Simulation summary

At the r2SCAN on HSE06 geometries level, the H-H pair (Hᵢ–Hᵢ) in 4H-silicon carbide (4H polytype, charge -1, spin 1/2, about C1 symmetry, nucleus: C with 4 Si at 1.86 to 1.90 Å and 1 H at 2.00 Å, 2.0 Å from the atom with the most spin) (remark: this charge is never the stable one) shows a Voronoi spin population of the atom of 0.059 electrons.
At the DD-PBE0 on HSE06 geometries level, the Sn-Si pair (Sn(Si)–Siᵢ) in diamond cubic silicon (charge +1, spin 1/2, about Cs symmetry, nucleus: Si with 4 Si at 2.35 to 2.44 Å and 1 Sn at 2.68 Å, 2.43 Å from the atom with the most spin, mean of 2 alike) (remark: this charge is never the stable one) shows a Voronoi spin population of the atom of 0.038 electrons.